Calculated properties

Q: What does r²SCAN give for the Mg-F complex formed by replacing two Cu atoms with one Mg and one F in Cu (copper) in #225 (108-site cell, d_pair = 4.25 Å, site-to-site distance 4.37 Å, 2 host neighbors in common)?
A: The shortest F-Cu distance is 2.25 Å and the displacement of F off the lattice site is 0.44 Å.